First-principles data

Pd$_3$NiSe$_8$ (C2/m, #12), Cl incorporated on the Se sublattice (ClSe) (site 2 of 3), 1 out of 24
functional: PET-OMAD-S (machine-learned potential)
remark: doubtful: it includes the strain energy of another functional's geometry
ΔE$_{sub}$: -0.08 eV

Co$_2$MoSi$_3$ (R3m, #160), Ge incorporated on the Si sublattice (GeSi) (site 1 of 3), 1 out of 12
functional: mBEEF
remark: doubtful: it includes the strain energy of another functional's geometry
ΔE$_{sub}$: 0.32 eV

skutterudite RhP$_3$, Fe incorporated on the Rh sublattice (FeRh), 1 out of 8
functional: HSE06
ΔE$_{sub}$: 2.08 eV

Zr$_6$RhBi$_2$ (P$\bar{6}$2m, #189), Pb incorporated on the Bi sublattice (PbBi), 1 out of 6
functional: r2SCAN+rVV10
ΔE$_{sub}$: 0.43 eV

Hf$_4$ZnGeC$_2$ (P$\bar{6}$m2, #187), Sc incorporated on the Hf sublattice (ScHf) (site 2 of 2), 1 out of 16
functional: HSE06
ΔE$_{sub}$: 0.29 eV

Sb2Se2Te (R3m), Ni substituting for Sb (next to 3 Se and 3 Te), 1 in 14
functional: mBEEF
remark: doubtful: it includes the strain energy of another functional's geometry
ΔE$_{sub}$: 0.49 eV

Ti$_2$InN MAX phase, Pt incorporated on the Ti sublattice (PtTi), 1 out of 16
functional: BEEF-vdW
remark: doubtful: it includes the strain energy of another functional's geometry
ΔE$_{sub}$: 2.29 eV

gamma-Ba$_4$Ta$_2$O$_9$ (P6$_3$/m, #176), P incorporated on the O sublattice (PO) (4-fold site), 1 out of 18
functional: r2SCAN+rVV10
ΔE$_{sub}$: 5.29 eV

La$_2$ScZn$_3$Ga$_4$ (C222, #21), Sn incorporated on the Zn sublattice (SnZn) (4-fold site), 1 out of 9
functional: PET-OMAD-S (machine-learned potential)
ΔE$_{sub}$: -0.54 eV

Zr$_4$PtGa (I422, #97), Ta incorporated on the Zr sublattice (TaZr), 1 out of 16
functional: PBEsol
ΔE$_{sub}$: 0.66 eV

GaAlP$_2$ (C2, #5), In incorporated on the Ga sublattice (InGa) (site 3 of 3), 1 out of 9
functional: SOGGA
remark: doubtful: it includes the strain energy of another functional's geometry
ΔE$_{sub}$: 0.53 eV

body-centered tetragonal Pa, substitutional Sc atom (ScPa), 1 out of 32
functional: r2SCAN
ΔE$_{sub}$: 0.56 eV

SrLaAs$_2$O$_8$ (I$\bar{4}$, #82), Si incorporated on the As sublattice (SiAs) (site 1 of 2), 1 out of 4
functional: SCAN
remark: doubtful: it includes the strain energy of another functional's geometry
ΔE$_{sub}$: -2.25 eV

ZnSiO3 (Ibam), Sb substituting for Si, 1 in 8
functional: mBEEF
remark: doubtful: it includes the strain energy of another functional's geometry
ΔE$_{sub}$: 6.21 eV

YSi$_3$ (I4/mmm, #139), Lu incorporated on the Y sublattice (LuY) (17-fold site), 1 out of 8
functional: HSE06
ΔE$_{sub}$: 0.34 eV

Mg$_2$Cd$_2$ZnTe$_5$ (Cm, #8), As incorporated on the Te sublattice (AsTe) (site 1 of 5), 1 out of 15
functional: HSE06
remark: doubtful: it includes the strain energy of another functional's geometry
ΔE$_{sub}$: 2.26 eV

WMoSe2Te2 (P-3m1), V substituting for W, 1 in 6
functional: r2SCAN+rVV10
ΔE$_{sub}$: -0.54 eV

La6SnP2Se3 (P-1), Te substituting for Se (site 1 of 2), 1 in 9
functional: PBEsol
ΔE$_{sub}$: 1.06 eV

CrN (I4/m, #87), Fe incorporated on the Cr sublattice (FeCr), 1 out of 12
functional: SevenNet-l3i5 (machine-learned potential)
remark: doubtful: it relaxed to a cell whose proportions differ from the given one's by over 8%
ΔE$_{sub}$: 0.74 eV

Hf$_3$Zr$_2$N$_5$ (I4/mmm, #139), C incorporated on the N sublattice (CN) (next to 1 Hf and 5 Zr), 1 out of 25
functional: r2SCAN
ΔE$_{sub}$: 1.38 eV

ZrNbCo$_4$ (F$\bar{4}$3m, #216), Sc incorporated on the Zr sublattice (ScZr), 1 out of 4
functional: HSE06
remark: doubtful: it includes the strain energy of another functional's geometry
ΔE$_{sub}$: -0.03 eV

Sr$_2$ScSbO$_6$ (C2/m, #12), Bi incorporated on the Sb sublattice (BiSb), 1 out of 4
functional: r2SCAN+D3(BJ)
ΔE$_{sub}$: 3.10 eV

Y$_2$C$_3$N$_6$ (C2/m, #12), Sn incorporated on the Y sublattice (SnY), 1 out of 6
functional: PET-OMat-S (machine-learned potential)
ΔE$_{sub}$: 6.20 eV

Ag3Cu3P2S8 (P1), Zn substituting for Cu (site 2 of 3), 1 in 6
functional: r2SCAN
ΔE$_{sub}$: 0.36 eV